DFT results

Q: What does r2SCAN give for palladium rhodium oxide (PdRhO₄) in P2₁/c?
A: The magnetic moment is 0.2 Bohr magnetons per atom.

Task: estimate the r2SCAN result for Zr₂CoZn₁₆ intermetallic in R3m.
Answer: magnetic moment 0.1 Bohr magnetons per atom

Task: estimate the r2SCAN result for V₆CoIr₅ intermetallic in C2/m.
Answer: magnetic moment 0.2 Bohr magnetons per atom

Q: What does r2SCAN give for Sr₄AuIn intermetallic in Pnma?
A: The magnetic moment is 0.1 Bohr magnetons per atom.

Q: What does r2SCAN give for Y3ZnGa2 in P-3m1?
A: The magnetic moment is 0.0 Bohr magnetons per atom.

Task: estimate the r2SCAN result for uranium platinum germanide (UPt₂Ge₂) in P4/nmm.
Answer: magnetic moment 0.0 Bohr magnetons per atom

Task: estimate the r2SCAN result for Mg₂Ni₆BC in Fm3̄m.
Answer: magnetic moment 0.1 Bohr magnetons per atom

Q: What does r2SCAN+rVV10 give for rubidium cerium manganese sulfide (RbCeMnS₃) in Cmcm?
A: The magnetic moment is 0.0 Bohr magnetons per atom.

Task: estimate the r2SCAN+U+rVV10 result for potassium chromium vanadium bromide (KCrVBr₆) in P3̄1c.
Answer: magnetic moment 0.7 Bohr magnetons per atom

Q: What does r2SCAN give for Sc₁₁In₉Ga₄ intermetallic in Cmmm?
A: The magnetic moment is 0.0 Bohr magnetons per atom.

Q: What does r2SCAN give for Rb3PuF7 in Cm?
A: The magnetic moment is 0.4 Bohr magnetons per atom.

Q: What does r2SCAN give for Ni7Si in Fm-3m?
A: The magnetic moment is 0.5 Bohr magnetons per atom.

Task: estimate the r2SCAN+U result for NiSe2O5 in C2/c.
Answer: magnetic moment 0.0 Bohr magnetons per atom

Q: What does r2SCAN give for Sc6NbO12 in R-3?
A: The magnetic moment is 0.1 Bohr magnetons per atom.

Q: What does r2SCAN give for Am(SO₄)(OH) in P2₁/c?
A: The magnetic moment is 0.8 Bohr magnetons per atom.

Q: What does r2SCAN give for V2MoRh in P4/mmm?
A: The magnetic moment is 0.2 Bohr magnetons per atom.